HfZrTi<sub>2</sub>Si<sub>4</sub> [#6] / DFT-PBEsol / formation enthalpy: -0.9 eV/atom
MoSiC<sub>2</sub> [#115] / SCAN / formation enthalpy: 0.4 eV/atom